[r²SCAN] amorphous InGaZnO4 of low density (4.75 g/cm³), O atom (bonded to 2 Ga and 1 Zn; 2.99 Å from the defect) at an O vacancy holding one H (charge -1; as H on metal; the missing O was bonded to 1 In, 1 Ga and 1 Zn; nearest metals In at 2.0 Å, Zn at 2.0 Å, Ga at 2.0 Å, Ga at 3.0 Å and Zn at 3.7 Å) (remark: not checked against measurements; a learned potential made the glass; it may ionize in a larger cell; metals trap two of the electrons, and in HSE06 such forms are almost never as stable as charge +1; without the cell's charged background, about 0.2 eV higher per unit of positive charge; with the core hole its sign may differ): initial-state contribution to the O 1s binding energy shift from the average over O atoms in the defect-free film = 0.17 eV, O 1s binding energy shift in the initial-state approximation, relative to the same atom without the defect = -0.07 eV